## Ba2MoWO6 in Fm-3m
BLYP results
DOS within ~0.2 eV of EF: 0.332 states/eV per atom
spin polarisation in the vicinity of the Fermi level: 11.21 %
largest on-site spin moment: 1.244 Bohr magnetons

## MgRhCo2C in P4/mmm, +2.25% biaxial strain in the (001) plane
r2SCAN results
DOS within ~0.2 eV of EF: 0.485 states/eV per atom
spin polarisation in the vicinity of the Fermi level: -13.38 %
largest on-site spin moment: 1.383 Bohr magnetons

## Ca6In2O in Fm-3m
PBEsol+D3(BJ) results
DOS within ~0.2 eV of EF: 1.068 states/eV per atom

## alpha-TiCl3, on the lattice of VCl3
TPSS results
DOS within ~0.2 eV of EF: 0.507 states/eV per atom
spin polarisation in the vicinity of the Fermi level: 100 %
largest on-site spin moment: 0.839 Bohr magnetons

## W3Au in Pm-3n, +0.8% uniaxial strain along [111]
r2SCAN+SOC results
remark: doubtful
DOS within ~0.2 eV of EF: 0.647 states/eV per atom

## Co2CuSi2 in R3m
r2SCAN results
DOS within ~0.2 eV of EF: 0.465 states/eV per atom

## WMoRuNi in Pmm2, -0.8% uniaxial strain along [010]
PBEsol results
DOS within ~0.2 eV of EF: 0.937 states/eV per atom
Fermi-surface average of vF: 3.453 10⁵ m/s
strain-induced change in total energy: 1.054 meV atom⁻¹
uniaxial stress (tension positive): -3.025 GPa

## Hf2PdAs4 in P-4m2
MVS results
DOS within ~0.2 eV of EF: 0.355 states/eV per atom